DFT results

[rev-vdW-DF2] reaction Hacac* → acac* + H* on Al/Cu-terminated η2-CuAl(001) (axes b < c < a), Hacac: acetylacetone (enol), acac: acetylacetonate (remark: the surface itself rearranges): length of the breaking O-H bond in the transition state = 1.41 angstrom, TS imaginary mode frequency with a frozen slab (absolute value) = 1029 1/cm, net Bader charge on the adsorbate in the activated complex = -2.22 e, ΔE_ZPE‡ for the forward reaction = -0.20 eV
[rev-vdW-DF2] the reaction HCOOH* → HCOO* + H* on Mo(110) precovered with 4.5 N(CH3)2 per nm², 1.12 nm² cell (remark: the barrier may be too high, as the path starts above the reactants' lowest state; the layer rearranges into a higher form than its reference, and a lower one may exist): length of the breaking O-H bond in the transition state = 1.16 angstrom, TS imaginary mode frequency with a frozen slab (absolute value) = 581 1/cm, net Bader charge on the adsorbate in the activated complex = -0.42 e, ΔE_ZPE‡ for the forward reaction = -0.14 eV
[rev-vdW-DF2] CH3CH(CH3)OH* → CH3CH(CH3)O* + H* on acac-precovered Ru(0001) (2.5 acac/nm²), 1.59 nm² cell, acac: acetylacetonate (remark: the barrier may be too high, as the path starts above the reactants' lowest state): length of the breaking O-H bond in the transition state = 1.42 angstrom, TS imaginary mode frequency with a frozen slab (absolute value) = 1135 1/cm, net Bader charge on the adsorbate in the activated complex = -0.38 e, ΔE_ZPE‡ for the forward reaction = -0.26 eV